DFT results

## bare β-Ga2O3(010), surface O atom (bonded to 2 Ga, and to Si of the adsorbate; 0.1 Å above the adsorbate-free surface's top heavy atom) beside reacted SiCl4 (split into Cl2Si (on O) and 2 × Cl (on Ga)), coverage 0.73 per nm²
r2SCAN on r2SCAN+rVV10 geometries results
remark: the surface is metastable, as it has a lower form; other products may be lower
Bader charge of O (ground state): -1.46 e
Bader charge of O (with the core hole, counting its charge): -0.88 e

## (100)-oriented Si0.5Ge0.5 in the 2×1 dimer reconstruction with one chemisorbed Cl at every dimer atom, O atom (bonded to Si and Ge of the surface) of reacted O3 (split into 2 × O (on Si) and O (on Ge and Si)), adsorption density 0.82 nm⁻²
r2SCAN on r2SCAN+rVV10 geometries results
remark: one random arrangement of the alloy; other products may be lower
Bader charge of O (ground state): -1.46 e
Bader charge of O (with the core hole, counting its charge): -0.87 e
adsorbate's gain of Bader electrons with the core hole (which overstates the charge transfer): 0.42

## A-type lanthanum(III) oxide, Bi_La center, in the q = -2 charge state
r²SCAN results
remark: metastable, as the same atoms form a lower defect
Bader charge of O (mean over 2 atoms 2.3 Å from the defect's centre): -1.34 e
Bader charge of O (mean over 2 atoms 2.5 Å from the defect's centre): -1.38 e
Bader charge of La (mean over 2 atoms 3.3 Å from the defect's centre): 2.02 e
Bader charge of O (one atom 3.4 Å from the defect's centre): -1.34 e
Bader charge of La (mean over 2 atoms 3.4 Å from the defect's centre): 2.06 e
Bader charge of O (mean over 2 atoms 3.7 Å from the defect's centre): -1.42 e

## In2O3(111) (bixbyite, clean surface), surface O atom (bonded to 2 In, and to Si of the adsorbate; 0.2 Å above the adsorbate-free surface's top heavy atom) beside reacted SiHCl3 (split into Cl2HSi (on O) and Cl (on In)), adsorption density 0.56 nm⁻²
r2SCAN on r2SCAN+rVV10 geometries results
remark: other products may be lower
Bader charge of O (ground state): -1.51 e
Bader charge of O (with the core hole, counting its charge): -0.90 e

## fluorinated wurtzite ZnO(10-10), with 11.9 F per nm², surface O atom (bonded to 2 Zn, and to Al of the adsorbate; 1.6 Å below the adsorbate-free surface's top heavy atom) beside reacted AlCl3 (split into AlCl2 (on F and O) and Cl (on Zn)), coverage 0.75 per nm²
r2SCAN on r2SCAN+rVV10 geometries results
remark: the surface is metastable, as it has a lower form; other products may be lower
Bader charge of O (ground state): -1.41 e
Bader charge of O (with the core hole, counting its charge): -0.85 e

## Ta2O5 (amorphous, 4.7 surface OH per nm²), surface O atom (bonded to H and Ta, and to Hf of the adsorbate; 1.9 Å below the adsorbate-free surface's top heavy atom) beside intact adsorbed HfCl4, adsorption density 0.79 nm⁻²
r2SCAN on r2SCAN+rVV10 geometries results
remark: one small patch, and a learned potential made the glass; the surface is metastable, as it has a lower form
Bader charge of O (ground state): -1.30 e
Bader charge of O (with the core hole, counting its charge): -0.80 e

## α-cristobalite SiO2(101) with 2.4 OSiMe3 and 2.4 OH per nm², O atom (in a molecule with no bond to the surface; bonded to C and Si; one of 3 alike) of intact adsorbed Si(nPr)(OMe)3, coverage 0.61 per nm²
r2SCAN on r2SCAN+rVV10 geometries results
remark: one of several forms of this termination
Bader charge of O (ground state): -1.39 e
Bader charge of O (with the core hole, counting its charge): -0.79 e
adsorbate's gain of Bader electrons with the core hole (which overstates the charge transfer): 0.07
range of the initial-state O 1s shifts over the like atoms (highest less lowest): 0.43 eV

## hafnium zirconate in No. 7, Mg_Hf–Y_Zr complex, polar orthorhombic phase, Hf and Zr in alternate (001) planes, charge -1, atom: O with 1 O at 1.50 Å, 1 Mg at 2.22 Å, 1 Y at 2.29 Å and 1 Zr at 2.34 Å, 2.2 Å from the defect
r²SCAN results
Bader charge of O (ground state): -0.79 e
change in the Bader charge of O (from the perfect crystal): 0.53 e

## OH-terminated anatase TiO2(001) (4.7 terminal OH nm⁻²), surface O atom (bonded to H and Ti, and to Ti of the adsorbate; donating an H bond to O; 0.3 Å above the adsorbate-free surface's top heavy atom) beside the adsorbed product of the step O-Ti(OtBu)3* + H2O → O-Ti(OH)(OtBu)2* + tBuOH (earlier: Ti(OtBu)4 binds at O-H and loses OtBu as tBuOH), adsorption density 0.78 nm⁻²
r2SCAN on r2SCAN+rVV10 geometries results
remark: the real surface's full reconstruction is left out; the product may have lower forms
Bader charge of O (ground state): -1.30 e
Bader charge of O (with the core hole, counting its charge): -0.90 e

## bare MgO(100), surface O atom (bonded to 4 Mg, and to N of the adsorbate; 0.6 Å above the adsorbate-free surface's top heavy atom) beside reacted NF3 (split into FN (on Mg and O) and 2 × F (on Mg)), coverage 0.71 per nm²
r2SCAN on r2SCAN+rVV10 geometries results
remark: other products may be lower; less sure, as electrons probably drifted into a level that the hole pulls down
Bader charge of O (with the core hole, counting its charge): -0.59 e

## bare monoclinic HfO2(-111), surface O atom (bonded to 3 Hf, and to Cl of the adsorbate; 0.5 Å below the adsorbate-free surface's top heavy atom) beside intact adsorbed ClF3, coverage 0.76 per nm²
r2SCAN on r2SCAN+rVV10 geometries results
remark: at best metastable, as a reacted form is lower
Bader charge of O (ground state): -1.12 e
Bader charge of O (with the core hole, counting its charge): -0.73 e

## rhombohedral lanthanum aluminum oxide in No. 167, Mg_Al–H_i complex, in the q = 0 charge state
r²SCAN results
Bader charge of O (one atom 3.7 Å from the defect's centre): -1.56 e
Bader charge of La (one atom 3.9 Å from the defect's centre): 2.14 e
Bader charge of La (one atom 4.0 Å from the defect's centre): 2.14 e
Bader charge of Al (one atom 4.2 Å from the defect's centre): 2.51 e
Bader charge of Al (one atom 4.6 Å from the defect's centre): 2.51 e

## Ir(111)-(2×2) with 0.25 ML of O in fcc sites, O atom (bonded to C, and to Ir of the surface) of intact adsorbed EtCOOH, adsorption density 0.98 nm⁻²
r2SCAN on r2SCAN+rVV10 geometries results
remark: at best metastable, as a reacted form is lower
Bader charge of O (ground state): -1.17 e
Bader charge of O (with the core hole, counting its charge): -0.72 e
adsorbate's gain of Bader electrons with the core hole (which overstates the charge transfer): 0.48

## rutile GeO2 in P42/mnm, Ga on Ge's site next to a vacancy of O, charge -1
r²SCAN results
remark: the vacancy's electrons may be shared out unevenly
Bader charge of O (mean over 4 atoms 2.1 Å from the defect's centre): -1.30 e
Bader charge of Ge (mean over 2 atoms 2.5 Å from the defect's centre): 1.97 e
Bader charge of O (one atom 2.9 Å from the defect's centre): -1.30 e
Bader charge of Ge (mean over 2 atoms 3.0 Å from the defect's centre): 2.58 e
Bader charge of O (one atom 3.0 Å from the defect's centre): -1.28 e
Bader charge of O (mean over 4 atoms 3.3 Å from the defect's centre): -1.29 e

## clean (110) surface of molybdenum, O atom (bonded to S, and to 2 Mo of the surface; one of 2 alike) of intact adsorbed SO2, adsorption density 0.89 nm⁻²
r2SCAN on r2SCAN+rVV10 geometries results
remark: at best metastable, as a reacted form is lower
Bader charge of O (ground state): -1.15 e
Bader charge of O (with the core hole, counting its charge): -0.77 e
adsorbate's gain of Bader electrons with the core hole (which overstates the charge transfer): 0.78

## Ge(100)-(2×1), with one OH and one H on each dimer, and every OH on the same side of the row, surface O atom (bonded to Ge, and to Hf of the adsorbate; 0.1 Å above the adsorbate-free surface's top heavy atom) beside reacted Hf(NMe2)4 (turned into C8H26HfN4O (with H2O from the slab, on Ge and O)), coverage 0.78 per nm²
r2SCAN on r2SCAN+rVV10 geometries results
remark: other products may be lower
Bader charge of O (ground state): -1.27 e
Bader charge of O (with the core hole, counting its charge): -0.78 e

## an extra O atom in amorphous Ti42C17N41, in one cell, at the most stable site, with nearby atoms Ti 1.75, Ti 1.94, N 2.55 Å away
r²SCAN results
remark: a learned potential made the glass
Bader charge of O: -1.08 e
rough partial volume of O: 4.6 Å³
largest displacement of a host atom (one of N): 0.91 Å

## cubic Sc2O3 in Ia-3, N on O's site next to Zr on Sc's site, charge 0, on the Sc site with 6 O at 2.08 to 2.16 Å
r²SCAN results
Bader charge of O (one atom 3.1 Å from the defect's centre): -1.38 e
Bader charge of O (one atom 3.3 Å from the defect's centre): -1.38 e
Bader charge of Sc (one atom 3.3 Å from the defect's centre): 2.07 e
Bader charge of O (one atom 3.4 Å from the defect's centre): -1.38 e
Bader charge of O (one atom 3.5 Å from the defect's centre): -1.38 e
Bader charge of O (one atom 4.2 Å from the defect's centre): -1.38 e